Simulation summary

Compound; Symmetry; Case; Theory; Remark; Result
tetragonal CaNi4AsP2; P4/mmm; -; r2SCAN; -; "a 3.895 Å; c-axis length 7.269 Å"
tetragonal Ti8GaC4; I4/m; Zr_Ti center (site 2 of 2), doped with 12.5% zirconium; r2SCAN; -; DOS near EF (about ±0.4 eV) 0.553 states/eV per atom
VPO5; P4/nmm; sheet, 2 layers; TASK; -; directionally averaged hole effective mass (harmonic mean) 1.562 m₀
hexagonal MgAg6Bi; P-6m2; neutral v_Ag center (site 2 of 2), calculated in a cell of 24 atoms; HSE06; -; DOS near EF (about ±0.4 eV) 0.292 states/eV per atom
orthorhombic SrI2; Pbca; Cl_I center (3-fold site), on 1 of 16 sublattice sites; PBEsol; -; substitution energy E_sub -0.77 eV
Ti2VGe2; P4/mbm; -; r2SCAN+D3(BJ)-ATM; doubtful: it includes the strain energy of another functional's geometry; formation energy from the elements -0.63 eV atom⁻¹
orthorhombic Sc2Pt4AlGe; Amm2; (010) slab, thickness t = 5.3 Å; HSE06; -; workfunction 4.07 eV
rhombohedral Ti8CN4; R-3m; neutral Ar_i center, calculated in a cell of 26 atoms; PBEsol; -; DOS near EF (about ±0.4 eV) 0.532 states/eV per atom
tetragonal Cs2MgBr4; I4/mmm; (100) slab, thickness t = 10.7 Å; SCAN+rVV10; doubtful: it includes the strain energy of another functional's geometry; surface energy σ 0.23 J/m²
monoclinic MgCrO4; C2/m; neutral v_Mg center (site 2 of 2), calculated in a cell of 24 atoms; HSE03; doubtful; calculated largest energy gap near the Fermi level 1.518 eV
monoclinic InGa3Al2P6; C2; -; PBEsol; -; "directionally averaged hole effective mass (harmonic mean) 0.248 m₀; G_Hill 46.05 GPa; polycrystalline Young's modulus (Hill) 116.4 GPa; VRH Poisson's ratio 0.264; Vickers hardness predicted by an empirical model 6.954 GPa"
monoclinic InAl3P3Sb; Pm; -; MACE-MPA-0+D3(BJ) (machine-learned potential); -; "G_Hill 33.04 GPa; polycrystalline Young's modulus (Hill) 87.46 GPa; highest Γ-point phonon frequency of the simulation cell 432.4 cm⁻¹; VRH Poisson's ratio 0.323; Vickers hardness predicted by an empirical model 4.990 GPa; polycrystalline longitudinal sound velocity 5.890 km s⁻¹"
hexagonal MoAs; P-6m2; -; PBEsol+DMFT; -; "largest lasting magnetic moment of any d shell in the paramagnetic regime 0.091 μ_B; highest instantaneous on-site magnetic moment of the d electrons 1.747 μ_B; QP mass enhancement 1.112"
ZrSeTe; -; I substituting for Se in a sheet, 1 in 12; r2SCAN; -; "calculated largest energy gap near the Fermi level 0.236 eV; calculated energy gap between occupied and unoccupied states 0.000 eV"
tetragonal Hf2Sb; I4/mmm; (001) slab, thickness t = 9.4 Å; HSE06; -; workfunction 4.18 eV
hexagonal Nb4GaC3; P63/mmc; -; HSE06; -; bulk modulus B0 241 GPa
tetragonal HfCuSiAs; P4/nmm; -; optB86b-vdW; -; DOS near EF (about ±0.2 eV) 0.178 states/eV per atom
Ru4Ir4Co; -; (100) film, about 8 Å thick (on the ordered crystal's own axes); MS-B86bl; -; magnetic moment 0.19 μB/atom
rhombohedral InAl3P3As; R3m; neutral In_P center (next to 1 Al and 3 In), calculated in a cell of 32 atoms; PBEsol; doubtful; "total spin moment ms of the cell 0.183 μ_B; maximum local spin moment 0.019 μ_B"
orthorhombic Y4As3Te; Pmmm; I_Te center, on 1 of 4 sublattice sites; HSE06; doubtful; substitution energy E_sub 1.44 eV
rhombohedral BaCuZn2; R-3m; (11-20) slab, thickness t = 8.5 Å; SOGGA; -; DOS near EF (about ±0.2 eV) 0.704 states/eV per atom
tetragonal Fe2PdNi; I4/mmm; Ru_Fe center, on 1 of 16 sublattice sites; r2SCAN; -; "DOS near EF (about ±0.4 eV) 0.583 states/eV per atom; spin polarization P close to the Fermi level -47.81 %; total spin moment ms of the cell 53.36 μ_B; maximum local spin moment 3.052 μ_B"
monoclinic Cu2HfSe3; P21/m; neutral Cu_Hf center, pure-element reservoirs, 24-atom supercell; vdW-DF-C09; doubtful: it includes the strain energy of another functional's geometry; formation energy E_f 4.54 eV
trigonal Ir2BiO6; P-31m; (11-20) slab, thickness t = 7.9 Å; HISS; not the ground state; calculated bandgap 0.00 eV
tetragonal Mn2FeCoAl2; P4mm; -; MACE-MPA-0 (machine-learned potential); -; bulk modulus B0 146 GPa
tetragonal TiNb4Mo5; P4/mmm; (110) slab, thickness t = 9.0 Å; BEEF-vdW; -; workfunction 4.61 eV
trigonal ordered Cs1.5Rb1.5Bi; P3m1; (11-20) slab, thickness t = 6.4 Å; PBEsol; -; "⟨dNN⟩ 3.725 Å; distance between the top and bottom atomic planes of the slab 4.229 Å; minimum nearest-neighbour distance 3.573 Å"
YSc2Al; P4mm; (110) surface, 11.7 Å film; WC; -; workfunction 3.20 eV
triclinic Sb3SeS2; P1; -; r2SCAN+D3(BJ); doubtful: it includes the strain energy of another functional's geometry; mixing enthalpy with respect to Imm2 SbSe and Imm2 SbS 3.214 meV per atom
monoclinic Cs2Cd2OSe2; C2/m; (010) slab, thickness t = 10.8 Å; HISS+SOC; -; calculated smallest direct gap 2.886 eV
hexagonal CoPd2Ni; P-6m2; -; r2SCAN; -; "a 2.675 Å; c-axis length 8.484 Å"
PtS2; R-3m; -; TASK; doubtful; CBM effective mass 0.40 m₀